Computed values

[r2SCAN meta-GGA] TiTaMo in P3m1: reflectance dip wavelength = 480 nm, reflectivity at the dip = 51 %
[r2SCAN meta-GGA] Hf2Ni3AgAl2 in P3m1, trigonal: reflectance dip wavelength = 670 nm, reflectivity at the dip = 39 %
[r2SCAN meta-GGA] Ca4Rh in Pm-3m, cubic: reflectance dip wavelength = 460 nm, reflectivity at the dip = 44 %
[r2SCAN meta-GGA] NbRhIn in P6_3/mmc, hexagonal: reflectance dip wavelength = 670 nm, reflectivity at the dip = 59 %
[r2SCAN meta-GGA] LaPd2Sn2 in I4/mmm: reflectance dip wavelength = 470 nm, reflectivity at the dip = 30 %
[r2SCAN meta-GGA] Sc2ZrAuN in P4/mmm, tetragonal: reflectance dip wavelength = 720 nm, reflectivity at the dip = 39 %
[r2SCAN meta-GGA] SrNb4O6 in P4/mmm, tetragonal: reflectance dip wavelength = 460 nm, reflectivity at the dip = 29 %
[r2SCAN+rVV10] CaLa2N in R3m, rhombohedral: reflectance dip wavelength = 410 nm, reflectivity at the dip = 19 %